Computed values

The initial uptake of bis(ethylbenzene)molybdenum after the inhibitor 3-hexyne (100 Pa; a layer with a one-molecule gap in each cell wherever it stays) on clean Mo(110) compared with amorphous SiO2 with an OH density of 4.1 nm⁻² (partial pressure of the precursor: 10 Pa) was studied in transition-state theory on r²SCAN+rVV10 (no better than guessing on published processes) (remark: this method missed its lab check on sticking probabilities; first steps on ideal surfaces, not a film's selectivity; one patch of a glass that a learned potential made; the limits are for a further step that takes 1 s or no time; the slab has a lower form; this approach missed its lab check on selectivity; uptake on Mo(110) is rough; uptake on SiO2 is rough), where its lower bound on the uptake rate on Mo(110) relative to that on SiO2 at 150 °C, as log10 equals 3.3, its lower bound on the uptake rate on Mo(110) relative to that on SiO2 at 250 °C, as log10 equals 2.6, its lower bound on the uptake rate on Mo(110) relative to that on SiO2 at 350 °C, as log10 equals 2.2, its upper limit of log10 of the uptake rate on Mo(110) over that on SiO2 at 150 °C equals 4.8, its upper limit of log10 of the uptake rate on Mo(110) over that on SiO2 at 250 °C equals 6.5 and its upper limit of log10 of the uptake rate on Mo(110) over that on SiO2 at 350 °C equals 7.6.